Calculated properties

Q: What does one-shot HSE06 on r²SCAN+rVV10 orbitals and geometries give for a freestanding (100)-oriented tetragonal HfO2 (P42/nmc) thin film with a thickness of 8 cation layers (indexing cell 3.6 Å × 3.6 Å × 5.2 Å, HF uptake of 3 per 37 Å² per side) (remark: this method missed its lab check; it may have no barrier to the lower form; sensitive to the arrangement of H; only metastable; the k-mesh can miss a band edge)?
A: The ionisation energy (from the bulk band edge, mean of both faces) is 8.53 eV.

Q: What does HSE06 on r²SCAN+rVV10 geometries give for an unsupported 2-cation-layer (010) slab cleaved from ferroelectric o-ZrO2 (Pca21) (P ∥ c, 2 × (O → 2 F) per face, 27 Å² cell) (remark: not checked against measurements; the film left that phase as it relaxed, and what it became depends on the search; the k-mesh can miss a band edge)?
A: The ionisation energy (mean of both faces) is 8.74 eV, the electron affinity (mean of both faces) is 2.87 eV and the theoretical band gap (counting any surface states) is 5.87 eV.

Task: estimate the r²SCAN+rVV10 result for a free-standing (011) film of 4 cation layers cut from polar orthorhombic (Pca21) Hf0.5Zr0.5O2 (polar axis c, Hf and Zr in alternate planes, with 1 × (OH⁻ added on the positive face and H⁺ added on the negative face) per 37 Å² cell) (remark: not checked against measurements; sensitive to the arrangement of H; the k-mesh can miss a band edge).
Answer: ionisation energy (polarization's positive face) 7.10 eV, ionisation energy (polarization's negative face) 5.97 eV, electron affinity (polarization's positive face) 2.93 eV, electron affinity (polarization's negative face) 1.79 eV and theoretical band gap (counting any surface states) 4.17 eV